First-principles data

We ran PET-OMAD-S (machine-learned potential) on PbSnSTe (R3m) (external pressure of 2 GPa) and found that its volume is 27 Å³/atom.
We ran vdW-DF-cx on Zn5S3SeTe (C2221) and found that its volume is 22 Å³/atom.
When ZrTiO4 (P-4m2) is calculated with DFT (LDA), the volume is 10 Å³/atom.
We ran DFT (PBE) on MgCdZn2O4 (P3m1) and found that its volume is 13 Å³/atom.